DFT results

1. CdLi2Se2 (space group #156): r²SCAN formation energy -1.1 eV/atom
2. S3TeTl2 (space group #62): r2SCAN+rVV10 formation energy -0.2 eV/atom